Relaxed structures from a DFT study of these cases:
- the reaction Hf(hfac)* + F* + Hhfac(g) → Hf(hfac)2* + HF(g) at a top Hf atom (originally bonded to 6 F) on HfF4(-111)
- the reaction Hf(hfac)2* + 2 F* → Hf vacancy + HfF2(hfac)2(g) at a top Hf atom (originally bonded to 6 F) on HfF4(-111)
- the reaction Hf* + 4 F* → Hf vacancy + HfF4(g) at a top Hf atom (originally bonded to 6 F) on HfF4(-111)
- the reaction Hf* + 4 F* + 2 Hhfac(g) → Hf vacancy + HfF2(hfac)2(g) + 2 HF(g) at a top Hf atom (originally bonded to 6 F) on HfF4(-111)
- the etch reaction HfF4(s) + 2 Hhfac(g) → HfF2(hfac)2(g) + 2 HF(g) of bulk HfF4 (C2/c)
- a top Hf atom (originally bonded to 6 F) carrying 1 hfac (the surface has 1 F fewer) on HfF4(-111)
- a top Hf atom (originally bonded to 6 F) carrying 2 hfac (the surface has 2 F fewer) on HfF4(-111)

They can include metastable forms and reference structures, such as a clean host or a free molecule. Learned potentials proposed many of the starting structures, and made any amorphous part.

A slab (C10F166H2Hf39O4), relaxed in r2SCAN+rVV10 with the first 69 atoms held:
221
Lattice="12.5099 0 0 -5.5877 14.193 0 0 0 35" pbc="T T F"
F 2.806 2.562 6
F 9.289 7.303 6.003
F 3.25 12.025 6.001
F 7.399 2.317 6.46
F 1.357 7.042 6.458
F 7.832 11.774 6.458
F 9.179 4.508 6.99
F 3.135 9.234 7.002
F -2.896 13.965 7
Hf 2.873 1.562 7.592
Hf 9.352 6.297 7.591
Hf 3.318 11.026 7.593
F 4.962 1.694 7.654
F -1.068 6.424 7.657
F 5.406 11.157 7.656
F 10.967 2.08 7.878
F 4.935 6.812 7.878
F -1.099 11.543 7.879
F 0.926 1.595 8.066
F 7.404 6.326 8.066
F 1.37 11.058 8.068
Hf 6.797 2.468 8.224
Hf 0.766 7.2 8.225
Hf 7.242 11.93 8.226
F 5.95 4.295 8.403
F -0.084 9.026 8.404
F 6.392 13.757 8.407
F 2.838 3.26 8.813
F 9.318 7.992 8.816
F 3.283 12.723 8.813
F 7.476 0.687 8.967
F 1.449 5.42 8.967
F 7.925 10.15 8.967
F 8.323 3.148 9.326
F 2.291 7.88 9.329
F -3.742 12.61 9.329
F 3.163 0.768 9.55
Hf 11.789 1.54 9.489
F 9.638 5.498 9.549
Hf 5.758 6.271 9.489
Hf -0.275 11.001 9.49
F 3.607 10.232 9.551
F 9.937 0.584 9.859
F 3.909 5.311 9.859
F -2.126 10.045 9.86
F 5.786 2.323 10.029
F 0.604 3.093 10.028
F -0.245 7.053 10.029
F 7.082 7.824 10.027
F 6.231 11.78 10.029
F 1.05 12.554 10.03
F 10.603 3.17 10.136
F 4.571 7.9 10.135
F -1.461 12.632 10.136
F 0.861 0.434 10.394
F 7.336 5.162 10.395
F 1.303 9.893 10.395
Hf 2.266 4.192 10.596
Hf 8.743 8.924 10.597
Hf 2.71 13.655 10.597
F 3.833 2.986 11.087
Hf 9.09 4.203 11.057
F -2.197 7.72 11.088
Hf 3.058 8.934 11.057
F 4.281 12.452 11.087
Hf -2.975 13.665 11.057
F 6.87 0.623 11.476
F 0.838 5.354 11.476
F 7.316 10.086 11.477
F 11.549 1.49 11.614
F 5.512 6.218 11.616
F -0.529 10.939 11.623
F 4.4 0.5 11.701
F -1.63 5.232 11.697
F 4.843 9.961 11.701
F 7.498 3.024 11.783
F 1.456 7.761 11.786
F -4.567 12.489 11.783
Hf 5.531 2.192 12.037
Hf -0.5 6.923 12.041
Hf 5.981 11.65 12.046
F 9.23 0.402 12.236
F 3.197 5.129 12.237
F -2.841 9.863 12.247
F 1.704 3.05 12.301
F 8.18 7.785 12.304
F 2.152 12.501 12.29
F 9.874 3.014 12.578
F 8.554 5.349 12.646
F 3.828 7.733 12.574
F 2.521 10.076 12.649
F -2.198 12.467 12.589
F 2.08 0.616 12.653
F 5.466 4.085 12.853
F -0.578 8.812 12.876
F 5.91 13.548 12.852
Hf 10.637 1.266 13.443
F 3.925 2.246 13.425
F -2.107 6.966 13.424
F 4.373 11.704 13.427
Hf 4.602 5.991 13.45
Hf -1.438 10.719 13.466
F 0.12 1.551 13.842
F 6.304 1.586 13.81
F 0.273 6.329 13.827
F 6.595 6.286 13.841
F 0.558 11.012 13.846
F 6.763 11.03 13.811
Hf 2.057 2.113 14.177
Hf 8.535 6.846 14.173
Hf 2.501 11.568 14.172
F 8.72 1.543 14.304
F 2.686 6.254 14.317
F -3.342 10.985 14.35
F 1.397 4.041 14.529
F 7.908 8.775 14.549
F 1.865 13.501 14.497
F 10.75 2.787 14.921
F 4.701 7.521 14.91
F -1.324 12.242 14.942
F 2.704 0.24 14.998
F 9.181 4.975 14.987
F 3.114 9.694 14.991
F 10.754 0.13 15.16
F 4.727 4.851 15.175
F -1.312 9.588 15.211
Hf 7.219 1.141 15.625
Hf 1.182 5.88 15.647
F 3.462 2.52 15.737
F -2.572 7.268 15.732
F 5.757 9.644 15.733
Hf 7.649 10.607 15.676
F 3.908 11.962 15.739
F 5.358 0.149 15.754
F -0.709 4.918 15.778
F 1.041 2.077 16.013
F 7.512 6.813 16.004
F 1.471 11.556 16.011
F 6.489 12.227 16.038
F 6.008 2.716 16.1
F -0.034 7.456 16.136
F 8.695 0.012 16.429
F 8.616 2.582 16.526
Hf 10.11 3.95 16.506
F 2.671 4.762 16.452
F 2.552 7.336 16.528
Hf 4.082 8.686 16.504
F -3.37 9.502 16.531
Hf -1.951 13.423 16.519
F -3.448 12.054 16.57
Hf 4.384 3.828 17.117
Hf -1.66 8.54 17.146
Hf 4.838 13.299 17.085
F 12.169 0.195 17.341
F 6.126 4.913 17.346
F 11.401 2.59 17.416
F 8.589 4.956 17.449
F 5.309 7.274 17.383
F 0.08 9.66 17.416
F -0.67 12.072 17.445
F 2.124 0.239 17.482
F 2.571 9.721 17.474
F 6.914 0.916 17.634
F 0.84 5.596 17.646
F 7.227 10.352 17.652
Hf 7.259 6.529 18.045
F 4.426 0.272 18.064
Hf 0.793 1.792 18.065
F 2.608 2.718 18.088
F -1.664 4.881 18.149
F 9.122 7.405 18.081
F 4.872 9.61 18.104
Hf 1.237 11.282 18.058
F 3.016 12.218 18.081
F 9.993 0.252 18.543
F 5.564 11.997 18.475
F 5.221 2.629 18.644
F 3.951 4.977 18.566
F -0.82 7.299 18.655
F -2.068 9.654 18.651
F 6.874 8.291 19.059
F 0.386 3.545 19.231
F 0.833 13.069 19.215
Hf 5.922 0.863 19.454
Hf -0.149 5.522 19.479
Hf 6.264 10.289 19.56
F -2.399 12.732 19.607
F 0.771 0.91 19.723
F 7.247 5.665 19.712
F 1.334 10.473 19.76
O -4.314 11.051 19.853
F 7.439 1.494 20.367
F 1.383 6.091 20.403
O 4.447 9.784 20.523
C -2.339 12.008 20.731
C -3.459 10.966 20.773
F -1.125 11.449 20.807
F 4.688 0.697 20.869
F -1.401 5.397 20.883
O 6.008 11.9 20.935
F 2.347 8.385 21.238
O 6.855 9.311 21.361
C 3.811 10.232 21.519
F 10.879 0.35 21.551
C 5.135 12.213 21.791
F -2.487 12.829 21.773
C -3.481 10.091 21.85
C 2.755 9.288 22.11
C 7.908 9.302 22.058
C 4.038 11.446 22.157
H -2.653 10.062 22.541
C 5.393 13.571 22.456
F 1.699 9.963 22.58
F 7.67 7.088 22.801
H 3.382 11.773 22.948
F 6.627 13.593 22.972
C 7.848 8.332 23.243
F 3.325 8.646 23.15
F 4.522 13.815 23.443
F 8.965 8.369 23.977
F 6.815 8.656 24.033

A slab (C10F166H2Hf39O4), relaxed in r2SCAN+rVV10 with the first 69 atoms held:
221
Lattice="12.5099 0 0 -5.5877 14.193 0 0 0 35" pbc="T T F"
F 2.806 2.562 6
F 9.289 7.303 6.003
F 3.25 12.025 6.001
F 7.399 2.317 6.46
F 1.357 7.042 6.458
F 7.832 11.774 6.458
F 9.179 4.508 6.99
F 3.135 9.234 7.002
F -2.896 13.965 7
Hf 2.873 1.562 7.592
Hf 9.352 6.297 7.591
Hf 3.318 11.026 7.593
F 4.962 1.694 7.654
F -1.068 6.424 7.657
F 5.406 11.157 7.656
F 10.967 2.08 7.878
F 4.935 6.812 7.878
F -1.099 11.543 7.879
F 0.926 1.595 8.066
F 7.404 6.326 8.066
F 1.37 11.058 8.068
Hf 6.797 2.468 8.224
Hf 0.766 7.2 8.225
Hf 7.242 11.93 8.226
F 5.95 4.295 8.403
F -0.084 9.026 8.404
F 6.392 13.757 8.407
F 2.838 3.26 8.813
F 9.318 7.992 8.816
F 3.283 12.723 8.813
F 7.476 0.687 8.967
F 1.449 5.42 8.967
F 7.925 10.15 8.967
F 8.323 3.148 9.326
F 2.291 7.88 9.329
F -3.742 12.61 9.329
F 3.163 0.768 9.55
Hf 11.789 1.54 9.489
F 9.638 5.498 9.549
Hf 5.758 6.271 9.489
Hf -0.275 11.001 9.49
F 3.607 10.232 9.551
F 9.937 0.584 9.859
F 3.909 5.311 9.859
F -2.126 10.045 9.86
F 5.786 2.323 10.029
F 0.604 3.093 10.028
F -0.245 7.053 10.029
F 7.082 7.824 10.027
F 6.231 11.78 10.029
F 1.05 12.554 10.03
F 10.603 3.17 10.136
F 4.571 7.9 10.135
F -1.461 12.632 10.136
F 0.861 0.434 10.394
F 7.336 5.162 10.395
F 1.303 9.893 10.395
Hf 2.266 4.192 10.596
Hf 8.743 8.924 10.597
Hf 2.71 13.655 10.597
F 3.833 2.986 11.087
Hf 9.09 4.203 11.057
F -2.197 7.72 11.088
Hf 3.058 8.934 11.057
F 4.281 12.452 11.087
Hf -2.975 13.665 11.057
F 6.87 0.623 11.476
F 0.838 5.354 11.476
F 7.316 10.086 11.477
F 11.549 1.49 11.614
F 5.512 6.219 11.616
F -0.529 10.939 11.622
F 4.4 0.5 11.701
F -1.63 5.232 11.696
F 4.843 9.961 11.701
F 7.499 3.023 11.783
F 1.455 7.761 11.786
F -4.568 12.489 11.783
Hf 5.531 2.192 12.037
Hf -0.5 6.923 12.041
Hf 5.981 11.65 12.046
F 9.23 0.403 12.236
F 3.198 5.128 12.237
F -2.841 9.863 12.247
F 1.704 3.05 12.301
F 8.181 7.785 12.304
F 2.152 12.501 12.29
F 9.875 3.015 12.579
F 8.554 5.349 12.646
F 3.827 7.732 12.573
F 2.521 10.076 12.649
F -2.199 12.466 12.588
F 2.081 0.616 12.653
F 5.466 4.085 12.853
F -0.579 8.812 12.877
F 5.909 13.548 12.852
Hf 10.638 1.267 13.442
F 3.926 2.247 13.425
F -2.106 6.964 13.423
F 4.372 11.704 13.427
Hf 4.603 5.991 13.451
Hf -1.438 10.719 13.467
F 0.121 1.551 13.842
F 6.304 1.586 13.81
F 0.273 6.328 13.826
F 6.595 6.286 13.84
F 0.558 11.01 13.846
F 6.762 11.029 13.812
Hf 2.057 2.114 14.177
Hf 8.535 6.846 14.173
Hf 2.501 11.567 14.172
F 8.72 1.543 14.303
F 2.687 6.255 14.317
F -3.343 10.985 14.35
F 1.397 4.041 14.528
F 7.907 8.774 14.549
F 1.864 13.5 14.496
F 10.75 2.786 14.923
F 4.702 7.522 14.909
F -1.324 12.243 14.941
F 2.703 0.24 14.997
F 9.182 4.976 14.988
F 3.116 9.694 14.991
F 10.756 0.131 15.161
F 4.729 4.852 15.175
F -1.315 9.589 15.212
Hf 7.219 1.141 15.625
Hf 1.183 5.88 15.646
F 3.463 2.52 15.736
F -2.572 7.27 15.73
F 5.757 9.645 15.738
Hf 7.649 10.609 15.676
F 3.909 11.962 15.738
F 5.357 0.15 15.752
F -0.709 4.918 15.777
F 1.041 2.078 16.014
F 7.513 6.811 16.004
F 1.47 11.556 16.01
F 6.489 12.229 16.037
F 6.009 2.716 16.1
F -0.034 7.456 16.134
F 8.695 0.012 16.425
F 2.672 4.761 16.45
F 8.617 2.582 16.525
Hf 10.111 3.95 16.507
F 2.552 7.336 16.529
Hf 4.082 8.685 16.507
F -3.374 9.5 16.533
Hf -1.951 13.423 16.518
F -3.447 12.053 16.57
Hf 4.384 3.828 17.117
Hf -1.66 8.54 17.145
Hf 4.838 13.3 17.082
F 12.169 0.195 17.343
F 11.402 2.592 17.419
F 6.127 4.911 17.351
F 5.309 7.271 17.382
F 0.08 9.659 17.414
F -0.671 12.072 17.443
F 2.124 0.239 17.481
F 8.59 4.954 17.452
F 2.573 9.724 17.472
F 6.914 0.913 17.634
F 0.842 5.595 17.644
F 7.226 10.362 17.654
Hf 7.261 6.528 18.046
F 4.425 0.272 18.064
Hf 0.795 1.792 18.065
F 2.61 2.717 18.087
F -1.662 4.884 18.149
F 9.127 7.402 18.08
F 4.871 9.602 18.113
Hf 1.236 11.283 18.056
F 3.012 12.222 18.079
F 9.99 0.256 18.537
F 5.555 11.996 18.474
F 5.22 2.628 18.644
F 3.949 4.979 18.564
F -2.067 9.656 18.649
F -0.818 7.301 18.653
F 6.881 8.294 19.048
F 0.391 3.547 19.232
F 0.83 13.066 19.217
Hf 5.921 0.862 19.454
Hf -0.145 5.525 19.479
Hf 6.267 10.292 19.561
F -2.392 12.726 19.611
F 0.774 0.907 19.723
F 7.249 5.671 19.717
F 1.338 10.468 19.756
O -4.311 11.051 19.854
F 7.438 1.498 20.364
F 1.383 6.114 20.394
O 4.45 9.798 20.534
C -2.33 11.996 20.731
C -3.451 10.955 20.769
F -1.117 11.435 20.801
F 4.688 0.694 20.87
F -1.393 5.397 20.886
O 6.018 11.908 20.929
F 2.351 8.405 21.273
O 6.861 9.3 21.35
F 10.796 0.386 21.454
C 3.799 10.272 21.507
C -3.468 10.065 21.835
C 5.124 12.254 21.751
F -2.473 12.812 21.777
C 7.922 9.273 22.036
C 2.747 9.336 22.12
C 4.012 11.506 22.11
C 5.369 13.633 22.379
H -2.636 10.023 22.519
F 1.683 10.015 22.565
F 7.798 7.025 22.689
H 3.344 11.855 22.881
F 6.617 13.704 22.851
C 7.879 8.26 23.186
F 3.318 8.729 23.181
F 4.523 13.877 23.387
F 6.804 8.484 23.949
F 8.968 8.337 23.959

A slab (C10F166H2Hf39O4), relaxed in r2SCAN+rVV10 with the first 69 atoms held:
221
Lattice="12.5099 0 0 -5.5877 14.193 0 0 0 35" pbc="T T F"
F 2.806 2.562 6
F 9.289 7.303 6.003
F 3.25 12.025 6.001
F 7.399 2.317 6.46
F 1.357 7.042 6.458
F 7.832 11.774 6.458
F 9.179 4.508 6.99
F 3.135 9.234 7.002
F -2.896 13.965 7
Hf 2.873 1.562 7.592
Hf 9.352 6.297 7.591
Hf 3.318 11.026 7.593
F 4.962 1.694 7.654
F -1.068 6.424 7.657
F 5.406 11.157 7.656
F 10.967 2.08 7.878
F 4.935 6.812 7.878
F -1.099 11.543 7.879
F 0.926 1.595 8.066
F 7.404 6.326 8.066
F 1.37 11.058 8.068
Hf 6.797 2.468 8.224
Hf 0.766 7.2 8.225
Hf 7.242 11.93 8.226
F 5.95 4.295 8.403
F -0.084 9.026 8.404
F 6.392 13.757 8.407
F 2.838 3.26 8.813
F 9.318 7.992 8.816
F 3.283 12.723 8.813
F 7.476 0.687 8.967
F 1.449 5.42 8.967
F 7.925 10.15 8.967
F 8.323 3.148 9.326
F 2.291 7.88 9.329
F -3.742 12.61 9.329
F 3.163 0.768 9.55
Hf 11.789 1.54 9.489
F 9.638 5.498 9.549
Hf 5.758 6.271 9.489
Hf -0.275 11.001 9.49
F 3.607 10.232 9.551
F 9.937 0.584 9.859
F 3.909 5.311 9.859
F -2.126 10.045 9.86
F 5.786 2.323 10.029
F 0.604 3.093 10.028
F -0.245 7.053 10.029
F 7.082 7.824 10.027
F 6.231 11.78 10.029
F 1.05 12.554 10.03
F 10.603 3.17 10.136
F 4.571 7.9 10.135
F -1.461 12.632 10.136
F 0.861 0.434 10.394
F 7.336 5.162 10.395
F 1.303 9.893 10.395
Hf 2.266 4.192 10.596
Hf 8.743 8.924 10.597
Hf 2.71 13.655 10.597
F 3.833 2.986 11.087
Hf 9.09 4.203 11.057
F -2.197 7.72 11.088
Hf 3.058 8.934 11.057
F 4.281 12.452 11.087
Hf -2.975 13.665 11.057
F 6.87 0.623 11.476
F 0.838 5.354 11.476
F 7.316 10.086 11.477
F 11.548 1.488 11.613
F 5.512 6.218 11.618
F -0.534 10.931 11.619
F 4.4 0.498 11.702
F -1.627 5.228 11.688
F 4.84 9.962 11.699
F 7.497 3.022 11.784
F 1.452 7.765 11.788
F -4.571 12.488 11.789
Hf 5.532 2.192 12.038
Hf -0.501 6.92 12.041
Hf 5.98 11.648 12.052
F 9.231 0.404 12.233
F 3.198 5.131 12.244
F 1.705 3.05 12.297
F 8.179 7.771 12.281
F -2.845 9.857 12.251
F 2.151 12.51 12.308
F 2.078 0.621 12.644
F 9.874 3.015 12.581
F 8.554 5.341 12.649
F 3.831 7.735 12.575
F -2.206 12.458 12.577
F 2.52 10.065 12.662
F 5.463 4.083 12.858
F -0.587 8.808 12.899
F 5.911 13.547 12.854
Hf 10.635 1.266 13.443
F 3.926 2.245 13.425
F -2.108 6.95 13.404
F 4.367 11.708 13.422
Hf 4.606 5.998 13.456
Hf -1.441 10.721 13.46
F 0.12 1.568 13.837
F 6.3 1.581 13.815
F 0.28 6.314 13.816
F 6.596 6.277 13.84
F 0.552 11.001 13.835
F 6.73 11.001 13.83
Hf 2.059 2.117 14.172
Hf 8.531 6.857 14.16
Hf 2.502 11.554 14.182
F 8.712 1.533 14.301
F 2.698 6.278 14.326
F -3.359 10.99 14.348
F 1.435 4.053 14.517
F 7.87 8.772 14.5
F 1.831 13.484 14.55
F 10.74 2.78 14.932
F 4.727 7.541 14.921
F -1.32 12.265 14.902
F 2.678 0.239 14.979
F 9.189 4.98 14.997
F 3.206 9.701 15.006
F 10.774 0.142 15.158
F 4.737 4.862 15.186
F -1.364 9.612 15.233
Hf 7.213 1.145 15.635
Hf 1.192 5.879 15.641
F 3.464 2.518 15.74
F -2.563 7.273 15.685
Hf 7.656 10.624 15.693
F 3.899 12.005 15.726
F 5.31 0.2 15.765
F -0.677 4.886 15.77
F 5.818 9.639 15.904
F 1.026 2.111 16.011
F 7.529 6.802 15.998
F 1.47 11.474 15.995
F 6.504 12.256 16.024
F 6.016 2.723 16.113
F -0.041 7.442 16.098
F 8.721 0.076 16.43
F 8.602 2.599 16.526
Hf 10.115 3.957 16.506
F 2.684 4.768 16.464
F 2.56 7.342 16.541
F -3.496 9.386 16.518
Hf -1.955 13.422 16.493
Hf 4.104 8.66 16.554
F -3.409 12.022 16.565
Hf 4.395 3.826 17.126
Hf -1.668 8.538 17.114
Hf 4.826 13.318 17.088
F 2.1 0.246 17.43
F 12.162 0.209 17.368
F 11.388 2.602 17.444
F 6.142 4.892 17.39
F 5.32 7.219 17.389
F 0.127 9.601 17.373
F -0.664 12.05 17.379
F 8.601 4.937 17.481
F 2.635 9.744 17.472
F 6.86 0.836 17.638
F 0.861 5.636 17.645
F 7.339 10.581 17.76
Hf 7.302 6.534 18.043
F 2.931 12.278 18.031
F 4.344 0.146 18.143
Hf 0.793 1.816 18.051
F 2.606 2.715 18.081
F -1.63 4.942 18.111
F 9.22 7.358 18.066
Hf 1.22 11.248 18.053
F 4.865 9.462 18.275
F -2.074 9.849 18.43
F 5.459 11.94 18.404
F 9.993 0.251 18.565
F 5.175 2.544 18.626
F 3.954 4.943 18.597
F -0.799 7.366 18.662
F 7.014 8.358 18.886
F 0.41 3.588 19.217
F 0.756 12.993 19.229
Hf 5.871 0.783 19.471
Hf -0.134 5.579 19.469
Hf 6.297 10.317 19.56
F 0.844 0.911 19.708
F 7.236 5.739 19.743
F 1.334 10.341 19.702
O 8.336 10.273 20.236
F 7.352 1.463 20.405
F 1.357 6.257 20.395
O 4.346 10.764 20.446
F -1.118 11.258 20.582
O 6.497 12.046 20.742
F 4.611 0.554 20.863
F -1.382 5.375 20.864
C -3.437 11.024 20.925
F -1.848 9.239 20.977
F 2.533 12.511 21.13
O 6.185 9.03 21.197
C -2.019 10.519 21.258
C 7.406 12.662 21.377
C -3.786 12.263 21.466
F 11.481 0.281 21.628
C 3.96 10.681 21.634
H -3.071 12.838 22.033
C 2.833 11.632 22.077
C 6.887 13.83 22.224
C 5.536 9.007 22.293
F 1.73 10.96 22.424
F 0.931 0.498 22.54
C 4.477 9.824 22.615
F -1.773 10.698 22.566
F 6.062 6.759 22.73
F 3.254 12.311 23.16
C 6.067 7.969 23.284
F 6.408 13.303 23.373
F 7.329 8.279 23.616
H 4.023 9.781 23.593
F 5.338 7.931 24.405

A slab (C10F166H2Hf39O4), relaxed in r2SCAN+rVV10 with the first 69 atoms held:
221
Lattice="12.5099 0 0 -5.5877 14.193 0 0 0 35" pbc="T T F"
F 2.806 2.562 6
F 9.289 7.303 6.003
F 3.25 12.025 6.001
F 7.399 2.317 6.46
F 1.357 7.042 6.458
F 7.832 11.774 6.458
F 9.179 4.508 6.99
F 3.135 9.234 7.002
F -2.896 13.965 7
Hf 2.873 1.562 7.592
Hf 9.352 6.297 7.591
Hf 3.318 11.026 7.593
F 4.962 1.694 7.654
F -1.068 6.424 7.657
F 5.406 11.157 7.656
F 10.967 2.08 7.878
F 4.935 6.812 7.878
F -1.099 11.543 7.879
F 0.926 1.595 8.066
F 7.404 6.326 8.066
F 1.37 11.058 8.068
Hf 6.797 2.468 8.224
Hf 0.766 7.2 8.225
Hf 7.242 11.93 8.226
F 5.95 4.295 8.403
F -0.084 9.026 8.404
F 6.392 13.757 8.407
F 2.838 3.26 8.813
F 9.318 7.992 8.816
F 3.283 12.723 8.813
F 7.476 0.687 8.967
F 1.449 5.42 8.967
F 7.925 10.15 8.967
F 8.323 3.148 9.326
F 2.291 7.88 9.329
F -3.742 12.61 9.329
F 3.163 0.768 9.55
Hf 11.789 1.54 9.489
F 9.638 5.498 9.549
Hf 5.758 6.271 9.489
Hf -0.275 11.001 9.49
F 3.607 10.232 9.551
F 9.937 0.584 9.859
F 3.909 5.311 9.859
F -2.126 10.045 9.86
F 5.786 2.323 10.029
F 0.604 3.093 10.028
F -0.245 7.053 10.029
F 7.082 7.824 10.027
F 6.231 11.78 10.029
F 1.05 12.554 10.03
F 10.603 3.17 10.136
F 4.571 7.9 10.135
F -1.461 12.632 10.136
F 0.861 0.434 10.394
F 7.336 5.162 10.395
F 1.303 9.893 10.395
Hf 2.266 4.192 10.596
Hf 8.743 8.924 10.597
Hf 2.71 13.655 10.597
F 3.833 2.986 11.087
Hf 9.09 4.203 11.057
F -2.197 7.72 11.088
Hf 3.058 8.934 11.057
F 4.281 12.452 11.087
Hf -2.975 13.665 11.057
F 6.87 0.623 11.476
F 0.838 5.354 11.476
F 7.316 10.086 11.477
F 11.552 1.491 11.612
F 5.53 6.224 11.634
F -0.527 10.929 11.616
F 4.403 0.5 11.701
F -1.624 5.216 11.678
F 4.841 9.958 11.702
F 7.489 3.025 11.786
F 1.44 7.773 11.787
F -4.572 12.487 11.79
Hf 5.533 2.193 12.04
Hf -0.507 6.916 12.041
Hf 5.977 11.647 12.047
F 9.235 0.404 12.227
F 3.209 5.128 12.241
F -2.837 9.863 12.238
F 1.705 3.051 12.298
F 8.183 7.783 12.308
F 2.151 12.521 12.316
F 2.081 0.624 12.641
F 9.869 3.009 12.578
F 8.543 5.341 12.648
F 3.813 7.716 12.554
F -2.202 12.459 12.571
F 2.524 10.072 12.655
F 5.914 13.546 12.849
F 5.458 4.083 12.885
F -0.598 8.803 12.907
Hf 10.64 1.263 13.437
F 3.927 2.242 13.425
F -2.117 6.919 13.385
F 4.368 11.714 13.424
Hf 4.616 6.003 13.461
Hf -1.432 10.719 13.456
F 0.126 1.558 13.834
F 6.306 1.584 13.818
F 0.291 6.328 13.819
F 0.558 11.001 13.826
F 6.723 10.989 13.821
F 6.602 6.266 13.895
Hf 2.059 2.119 14.17
Hf 8.529 6.851 14.196
Hf 2.5 11.552 14.183
F 8.72 1.521 14.295
F 2.717 6.251 14.328
F -3.357 10.984 14.311
F 1.429 4.05 14.52
F 7.836 8.764 14.538
F 1.827 13.486 14.575
F 10.751 2.772 14.919
F 4.723 7.6 14.854
F -1.306 12.281 14.887
F 2.688 0.254 14.975
F 9.228 4.985 14.982
F 3.198 9.712 14.997
F 10.781 0.136 15.153
F 4.79 4.906 15.243
F -1.352 9.64 15.238
Hf 7.226 1.154 15.638
Hf 1.192 5.88 15.641
F -2.552 7.334 15.629
F 3.481 2.534 15.738
Hf 7.676 10.629 15.657
F 3.892 12.001 15.73
F 5.299 0.24 15.77
F -0.673 4.882 15.767
F 1.028 2.104 16.01
F 5.836 9.672 15.97
F 1.469 11.46 15.993
F 6.49 12.251 16.002
F 6.054 2.756 16.11
F 7.571 6.787 16.107
F -0.059 7.424 16.117
F 8.747 0.084 16.444
F 2.701 4.779 16.447
F 8.624 2.57 16.517
Hf 10.131 3.946 16.501
F 2.532 7.36 16.509
Hf 4.108 8.649 16.54
F -3.478 9.43 16.523
F -3.4 12.056 16.489
Hf -1.938 13.432 16.483
Hf 4.401 3.837 17.118
Hf -1.669 8.532 17.132
Hf 4.837 13.302 17.068
F 5.272 7.207 17.284
F 12.175 0.178 17.363
F 2.116 0.251 17.426
F 11.388 2.574 17.439
F 8.598 4.885 17.411
F 0.135 9.59 17.376
F -0.65 12.046 17.369
F 2.645 9.743 17.491
F 6.856 0.805 17.627
F 6.158 4.858 17.58
F 0.869 5.599 17.638
F 7.456 10.751 17.746
F 9.338 7.342 17.999
F 2.91 12.275 18.041
Hf 0.792 1.806 18.051
F 2.588 2.718 18.069
F -1.626 4.923 18.122
Hf 1.209 11.234 18.056
F 4.337 0.078 18.187
Hf 7.359 6.465 18.187
F 4.855 9.418 18.302
F 5.379 11.827 18.374
F -2.063 9.824 18.479
F 10.035 0.174 18.596
F 5.13 2.48 18.552
F 3.888 4.912 18.608
F -0.738 7.366 18.692
F 7.211 8.467 18.7
F 0.399 3.563 19.217
F 0.776 12.986 19.283
Hf 6.395 10.279 19.414
Hf 5.87 0.769 19.469
Hf -0.127 5.566 19.471
F 0.823 0.887 19.705
F 8.194 5.797 19.745
O 5.796 6.648 19.736
F 1.267 10.354 19.722
F 7.37 1.488 20.345
O 8.276 10.265 20.349
F 1.425 6.178 20.363
F 5.899 4.108 20.488
F -1.298 11.496 20.546
C 5.113 6.344 20.715
O 6.285 11.939 20.684
O 5.46 9.244 20.843
F 4.632 0.637 20.893
F -1.3 5.355 20.925
C -3.573 11.123 21.01
C 5.143 4.893 21.249
F -1.857 9.48 21.157
F 3.918 4.372 21.341
C -2.11 10.764 21.333
C 7.113 12.632 21.347
F 11.156 0.23 21.409
C 4.33 7.254 21.477
C 4.538 8.602 21.472
C -4.047 12.339 21.485
F 3.327 10.605 21.693
H -3.4 12.998 22.042
H 3.582 6.851 22.144
C 6.48 13.788 22.131
C 3.701 9.516 22.371
F 5.676 4.915 22.482
F 0.473 0.466 22.556
F -1.827 11.085 22.604
F 2.614 8.91 22.844
F 5.872 13.26 23.211
F 4.448 9.919 23.413
